Calculated properties

Formula, Symmetry, System, Theory, Remark, Valence band maximum below the vacuum level [eV]
ordered Si₀.₅Ge₀.₅, R-3m, "(11-20) slab, 5.9 Å film with H-terminated surfaces", rSCAN, -, 4.9
ordered WS₁.₅Se₀.₅, C2/m, "two-dimensional crystal, 2L", PBE0@PBE, -, 6.1
cadmium telluride (CdTe), -, "(10-10)-cut slab, thickness t ≈ 12 Å", DFT-PBE, -, 5.3
MoSeTe, P63mc, "sheet, 3 layers", HSE06@PBE, doubtful, 5.6
In₃GaAlP₅, R3m, "(11-20) slab, thickness t = 4.0 Å", DFT-PBEsol, -, 5.6
As2S3, P21/c, "sheet, 1 layer", PBE+D3, -, 5.5
Si₂CN₄, Aea2, "(100) slab, thickness t = 5.5 Å", DFT-PBEsol, -, 6.5
ordered Sn₀.₅Ge₀.₅O₂, Pmn2₁, "(100) slab, thickness t = 4.6 Å", DFT-PBE, -, 6.8
rhombohedral BiAlO₃, R3c, "(11-20) slab, thickness t = 8.1 Å", HSE06@PBE, -, 6.2
SrCaGe, Pnma, "(001) slab, thickness t = 9.2 Å", HSE06@PBE, -, 2.7
Na2BrCl, P4/mmm, "(110) surface, 11.5 Å film", DFT-PBEsol, -, 6.6
LiGe₂N₃, Cmc2₁, "(110) slab, thickness t = 9.6 Å", DFT-r2SCAN, -, 5.9